r2SCAN+D3(BJ) predicts that C₃H₆N₈O (space group P2₁/c, monoclinic) (under 1 GPa) has a longest N bond length in the first coordination shell of 1.385 Å and a volume strain εV of -4.758 %.
r2SCAN meta-GGA gives Ga₂BN₃ (space group Imm2, orthorhombic) (under 5 GPa) a longest N bond length in the first coordination shell of 1.929 Å and a volume strain εV of -2.020 %.
r2SCAN meta-GGA predicts that LaHfNO₂ (space group Pmma, orthorhombic) (under 7.5 GPa) has a longest N bond length in the first coordination shell of 2.032 Å and a volume strain εV of -3.648 %.
r2SCAN meta-GGA predicts that MgLa₃N (space group Pmmm, orthorhombic) has a longest N bond length in the first coordination shell of 2.586 Å.
HSE06+D3 predicts that C₅H₁₃Cl₃N₂Zn (space group P2₁, monoclinic) (under 6 GPa) has a longest N bond length in the first coordination shell of 1.033 Å and a volume strain εV of -19.47 %.
HSE06+D3 gives C₆H₁₂N₂O₄ (space group P1̄, triclinic) (under 4 GPa) a longest N bond length in the first coordination shell of 1.050 Å and a volume strain εV of -12.35 %.
r2SCAN+D3(BJ) gives C₈H₁₀ClN₃O (space group P1̄, triclinic) (under 1.5 GPa) a longest N bond length in the first coordination shell of 1.346 Å and a volume strain εV of -8.160 %.
r2SCAN meta-GGA gives silver(I) dicyanamide (space group Pnma, orthorhombic) a longest N bond length in the first coordination shell of 1.287 Å.
HSE06+D3 predicts that C7H9N (space group C2/c) (at 1.5 GPa) has a longest N bond length in the first coordination shell of 1.329 Å and a volume strain εV of -10.13 %.
r2SCAN meta-GGA predicts that Ta3N5 (space group Cmcm) (-3% uniaxial strain along [001]) has a longest N bond length in the first coordination shell of 2.267 Å and an average Poisson strain of 0.746 %.
r2SCAN meta-GGA predicts that Zr₃Ti₃C₂N₄ (space group Pmm2, orthorhombic) (uniaxially strained by +2.4% along [010]) has a longest N bond length in the first coordination shell of 2.293 Å and an average Poisson strain of -0.447 %.
r2SCAN meta-GGA gives Sc₃AlN₄ (space group P2/m, monoclinic) (-0.75% (100) biaxial strain) a longest N bond length in the first coordination shell of 2.272 Å and an out-of-plane strain ε⊥ for the (100) orientation of 0.439 %.
r2SCAN meta-GGA gives Y₈ON (space group C2, monoclinic) (-1.5% (010) biaxial strain) a longest N bond length in the first coordination shell of 2.195 Å and an out-of-plane strain ε⊥ for the (010) orientation of 1.535 %.
HSE06+D3 gives thiourea phase I (thiocarbamide) (under 2 GPa) a longest N bond length in the first coordination shell of 1.017 Å and a volume strain εV of -13.05 %.
r2SCAN meta-GGA gives Nb2VN3 (space group Cm) (+1.2% uniaxial strain along [100]) a longest N bond length in the first coordination shell of 2.241 Å and an average Poisson strain of -0.264 %.
HSE06 hybrid DFT gives Cd₂TaN₃ (space group C2/m, monoclinic) (uniaxially strained by +1.6% along [100]) a longest N bond length in the first coordination shell of 2.475 Å and an average Poisson strain of -0.471 %.